Al2B2Fe2Pd in Cmmm, #65, -2.4% biaxial strain in the (001) plane
functional: PBEsol
remark: doubtful
elastic strain energy: 14.65 meV per atom

S5Se2TeZn8 in P3m1, #156, -1.5% biaxial strain in the (0001) plane
functional: PET-OMAD-S (machine-learned potential)
elastic strain energy: 4.184 meV per atom
half-trace of the in-plane stress tensor (compression negative): -2.159 GPa

wurtzite indium(III) arsenide in P6_3mc, #186, +4.5% shear strain between [0001] and [1-100]
functional: r²SCAN
elastic strain energy: 4.160 meV per atom
stress in shear: 1.037 GPa

BaCu2O2 in I4_1/amd, #141, +3% uniaxial strain along [001]
functional: rigid-ion Morse (force field)
remark: doubtful: it relaxed to a cell whose proportions differ from the given one's by over 8%
elastic strain energy: 4.762 meV per atom
uniaxial stress (tension positive): 3.072 GPa

Hf2O8TiZr in Pm, #6, +3% uniaxial strain along [001], other dimensions held
functional: PET-MAD-S 1.6 (machine-learned potential)
elastic strain energy: 7.102 meV per atom
uniaxial stress (tension positive): 3.867 GPa

Ag3Cu5 in P2/m, #10, +1.5% biaxial strain in the (001) plane
functional: r²SCAN
elastic strain energy: 1.768 meV per atom
half-trace of the in-plane stress tensor (compression negative): 1.534 GPa

BaAg2SiO3Se in Cmm2, -2% biaxial strain in the (100) plane
functional: PBEsol
elastic strain energy: 3.962 meV per atom
half-trace of the in-plane stress tensor (compression negative): -1.854 GPa

Al2BaBi2O7 in R32, #155, -1% uniaxial strain along [0001]
functional: r2SCAN-L
elastic strain energy: 0.533 meV per atom
uniaxial stress (tension positive): -0.674 GPa

AlPt3 in Pm-3m, #221, -2% biaxial strain in the (111) plane
functional: MEAM (force field)
elastic strain energy: 15.00 meV per atom
half-trace of the in-plane stress tensor (compression negative): -8.669 GPa

Ag4Ba3CaF4Se2Te2 in I4mm, #107, +2.4% biaxial strain in the (001) plane, other dimensions held
functional: SCAN+rVV10
elastic strain energy: 8.686 meV per atom
half-trace of the in-plane stress tensor (compression negative): 2.678 GPa

AuCu4Rh in Pmmm, #47, +1.5% biaxial strain in the (001) plane
functional: PET-OMAD-S (machine-learned potential)
elastic strain energy: 3.204 meV per atom
half-trace of the in-plane stress tensor (compression negative): 2.696 GPa

CoNiSi2 in Pmn2_1, #31, +3.6% shear strain between [010] and [001]
functional: PET-OMAD-S (machine-learned potential)
elastic strain energy: 6.708 meV per atom
stress in shear: 5.134 GPa

BaPdS2 in Cmcm, -1% biaxial strain in the (001) plane
functional: PBEsol
elastic strain energy: 1.854 meV per atom
half-trace of the in-plane stress tensor (compression negative): -1.144 GPa

Bi2NbSi2Zr in P4mm, #99, +2.4% uniaxial strain along [001], other dimensions held
functional: r²SCAN
elastic strain energy: 5.476 meV per atom
uniaxial stress (tension positive): 3.508 GPa

Ag4Au2NiPt in Pm, #6, -1.5% biaxial strain in the (001) plane
functional: CHGNet 0.3.0 (machine-learned potential)
elastic strain energy: 3.963 meV per atom
half-trace of the in-plane stress tensor (compression negative): -2.649 GPa

Ga8P4As3Sb in P3m1, -1% uniaxial strain along [11-20]
functional: PET-OMAD-S (machine-learned potential)
elastic strain energy: 0.694 meV per atom
uniaxial stress (tension positive): -1.005 GPa